{"formula": "low-density amorphous InGaZnO₄ (4.75 g/cm³)", "case": "Ga atom (bonded to 4 O; 3.48 Å from the defect) at interstitial H (charge +1; as a hydroxyl; nearest metals Zn at 2.4 Å, Ga at 2.5 Å, Zn at 2.7 Å, Zn at 3.3 Å and Zn at 3.3 Å)", "xc": "LAK on r2SCAN geometries", "remark": "such values missed their lab check; a learned potential made the glass; includes a lasting rearrangement of the glass", "NQCC C_Q for Ga-71 [MHz]": -22.9}
{"formula": "am-Ga₂O₃", "case": "Ga atom (bonded to 4 O; to 5 O without the defect; 2.36 Å from the defect) at an O vacancy (charge +2; the missing O was bonded to 4 Ga; nearest metals Ga at 2.1 Å, Ga at 2.2 Å, Ga at 2.3 Å, Ga at 2.4 Å and Ga at 3.3 Å)", "xc": "r2SCAN meta-GGA", "remark": "such values missed their lab check; a learned potential made the glass", "NQCC C_Q for Ga-71 [MHz]": 18.0, "EFG tensor asymmetry": 0.68}